Simulation summary

gaseous AlF3(thf)⁺, doublet, in loosely held pieces, cation of: trifluoro(tetrahydrofuran)aluminium | ωB97X-D3(BJ) | shortest Al–F distance: 1.620 Å | distance between Al and O: 3.917 Å
gaseous AlF3(C2H4)⁻, doublet, rearranged, anion of: (ethylene)trifluoroaluminium | ωB97X-D3(BJ) | shortest Al–F distance: 1.707 Å | shortest Al–C distance: 2.017 Å
gaseous AlF3(SMe2)⁺, doublet, in loosely held pieces, cation of: (dimethyl sulfide)trifluoroaluminium | ωB97X-D3(BJ) | shortest Al–F distance: 1.624 Å | distance between Al and S: 4.382 Å